Calculated properties

When a Σ5(310) GB in Mo with S substituted at the compressed site (2× supercell) is calculated with PET-MAD (a learned potential), the per-defect segregation energy is -0.914 eV and the excess volume ΔV/A is 0.655 Å.
When a Σ9(221) grain boundary in Mo, second form, with its tight atom taken out, in a 2-fold cell is calculated with PET-MAD (a learned potential), the per-defect segregation energy is -2.43 eV, the grain boundary excess energy is 2.16 J m-2 and the excess volume ΔV/A is 0.211 Å.
When a Σ5(210) grain boundary in Cu with its tight atom taken out, in a 3-fold cell is calculated with PET-MAD (a learned potential), the per-defect segregation energy is -0.903 eV, the grain boundary excess energy is 1.08 J m-2 and the excess volume ΔV/A is 0.280 Å.
When a (10-15) grain boundary in ruthenium where S occupies void 1, C occupies void 2 and another S replaces the host atom at the spacious site is calculated with PET-MAD (a learned potential), the per-defect segregation energy is -1.13 eV, the grain boundary excess energy is 0.0477 J m-2 and the excess volume ΔV/A is 0.963 Å.
When a Σ3(111) GB in Cu with S segregated to the large-volume substitutional site in a 2-fold supercell is calculated with r²SCAN (on a learned potential's structure, mesh ang: 32), the per-defect segregation energy is 0.142 eV and the grain boundary excess energy is 0.233 J m-2.
When the Cu Σ27(115) GB with O segregated to the small-volume substitutional site is calculated with PET-MAD (a learned potential), the per-defect segregation energy is -0.974 eV and the excess volume ΔV/A is 0.506 Å.
We ran PET-MAD (a learned potential) on a Σ3(111) grain boundary in Mo with C at interstitial site 3 and found that its per-defect segregation energy is -0.756 eV and its excess volume ΔV/A is 0.584 Å.
When a Σ27(115) grain boundary in Cu with C in hole 1 and C for its roomy atom and its tight atom taken out is calculated with r²SCAN (relaxing), the per-defect segregation energy is -1.45 eV, the grain boundary excess energy is -2.27 J m-2, the excess volume ΔV/A is 0.955 Å and the grain boundary specific resistivity is 0.7634 fΩ m².